Calculated properties

According to PBE, Ni3Ge with 3.2% Cu substituted for Ge has a cross-slip plane antiphase boundary energy of 346 mJ/m², a relative change in unit-cell parameter caused by the solute of -0.0990 % and an energy of site exchange of 0.54 eV.